First-principles data

1. LiGeTe$_2$ (P$\bar{1}$): Meep, on r2SCAN with the gap of HSE06 efficiency of one zone of a flat lens at a wavelength of 532 nm 11.3 %
2. Ga$_3$BN$_4$ (Cm): Meep, on r2SCAN with the gap of HSE06 efficiency of one zone of a flat lens at a wavelength of 532 nm 44.2 %